Computed values

HSE06 hybrid DFT predicts that silicon monoselenide (SiSe) [C2/m] has a calculated Eg of 0.45 eV.
HSE06, with r2SCAN's spin-orbit correction predicts that orthorhombic germanium(IV) sulfide [Fdd2] has a calculated band gap energy Eg of the photodiode material of 3.52 eV.
Boltzmann equation in r2SCAN, with Si's mass set to 89 predicts that CdZnSi2P4 [I-4] (temperature: 300, grain: 20, mass of: Si, mass: 89.0) has a relative coherence contribution to the lattice thermal conductivity at room temperature (BTE, r2SCAN, one element's mass changed) of 0.32 %, a Γ_4ph/Γ_total of heat-carrying phonons at room temperature (r2SCAN, BTE, mass of one element changed) of 8.2 %, a phonon mean free path at 50% cumulative lattice thermal conductivity at room temperature (BTE, r2SCAN, one element's mass changed) of 423.8 nm, an a-axis lattice thermal conductivity κ_lat at room temperature with mass substitution on one element (r2SCAN, phonon BTE) of 22.42 W/m·K, a r2SCAN lattice thermal conductivity κ_lat in the b direction at room temperature from the Boltzmann transport equation with one element's mass altered of 22.42 W/m·K and a c-axis lattice thermal conductivity at room temperature from the Boltzmann transport equation in r2SCAN with the atomic mass of one element altered of 23.04 W/m·K.
HSE06 hybrid DFT gives ZnBeO2 [Pna21] (temperature: 300) a c-axis lattice thermal conductivity at room temperature from the Boltzmann transport equation with HSE06 of 23.92 W/m·K.